Computed values

[PBEsol] Mo4SSeTe6, neutral tellurium vacancy (VTe) (site 3 of 6) in a sheet, 24 atoms per supercell: density of electronic states g(E) within roughly 0.4 eV on either side of the Fermi level = 0.391 states/eV per atom
[LDA] NbMo3S8 in No. 44 (remark: doubtful): density of electronic states g(E) within roughly 0.4 eV on either side of the Fermi level = 0.242 states/eV per atom
[GFN1-xTB (tight binding)] Ge3Si2C in No. 156: density of electronic states g(E) within roughly 0.4 eV on either side of the Fermi level = 0.114 states/eV per atom
[LDA] monoclinic Nb6C5, boron-on-carbon substitution (BC) (site 1 of 3), 20% B-doped: density of electronic states g(E) within roughly 0.4 eV on either side of the Fermi level = 0.265 states/eV per atom
[PBEsol] PtBiSb in R3, Pb substituting for Sb (site 2 of 2), 1 in 8: density of electronic states g(E) within roughly 0.4 eV on either side of the Fermi level = 0.339 states/eV per atom
[PBEsol] Ta2TeS3, sheet (remark: doubtful): density of electronic states g(E) within roughly 0.4 eV on either side of the Fermi level = 0.624 states/eV per atom
[r2SCAN] Hg2STe in No. 160: density of electronic states g(E) within roughly 0.4 eV on either side of the Fermi level = 0.086 states/eV per atom
[r2SCAN] WTiO4 in Pnc2, neutral Ti-on-W antisite, 24-atom cell: density of electronic states g(E) within roughly 0.4 eV on either side of the Fermi level = 0.457 states/eV per atom
[PBE] TaSiC2 in No. 156: density of electronic states g(E) within roughly 0.4 eV on either side of the Fermi level = 0.257 states/eV per atom
[optB88-vdW] AuInSb in Amm2: density of electronic states g(E) within roughly 0.4 eV on either side of the Fermi level = 0.388 states/eV per atom
[PBEsol] Pt4GeSi3 in No. 26: density of electronic states g(E) within roughly 0.4 eV on either side of the Fermi level = 0.263 states/eV per atom
[r2SCAN] barringerite (Fe2P) (remark: doubtful): density of electronic states g(E) within roughly 0.4 eV on either side of the Fermi level = 0.571 states/eV per atom, spin polarisation of the electronic states near the Fermi level = -61.77 %